{"compound": "B4 zinc oxide", "system": "copper substituting for zinc adjacent to aluminum substituting for zinc, charge +1, spin 1/2, about Cs symmetry, nucleus: Cu with 4 O at 1.92 to 2.18 Å, part of the defect and with the most spin", "method": "HSE06", "remark": "transition-metal guests' couplings missed their lab check; much of the isotropic part may be the PAW potential's error; the orbital term is left out, and may be large", "isotropic ⁶³Cu hyperfine coupling a [MHz]": -244}
{"compound": "alpha-aluminum oxide", "system": "copper interstitial adjacent to magnesium substituting for aluminum, charge +1, spin 1/2, about C1 symmetry, nucleus: Cu with 6 O at 1.94 to 2.09 Å, 1 Mg at 2.20 Å and 1 Al at 2.26 Å, part of the defect and with the most spin", "method": "HSE06", "remark": "transition-metal guests' couplings missed their lab check; much of the isotropic part may be the PAW potential's error; the orbital term is left out, and may be large", "isotropic ⁶³Cu hyperfine coupling a [MHz]": -288}